DFT results

| crystal | space group | system | method | density of states within about 0.2 eV of the Fermi level [states/eV per atom] |
|---|---|---|---|---|
| intermetallic La3Ga(111) surface | Pm-3m | 5.7 Å film | LDA (VWN) | 1.326 |
| NbSe2 | P63/mmc | sheet, 3 layers | PBE | 0.639 |
| BaPb3 | R-3m | (0001) surface, 22.9 Å film | r2SCAN | 0.453 |
| Si3CGe2 | P3m1 | - | AM05 | 0.129 |